{"compound": "LuAuF6", "space_group": "R-3", "method": "SevenNet-l3i5 (machine-learned potential)", "remark": "doubtful: it relaxed to a cell whose proportions differ from the given one's by over 8%", "lowest zone-center optical phonon frequency (negative if imaginary) [cm^-1]": -108.2}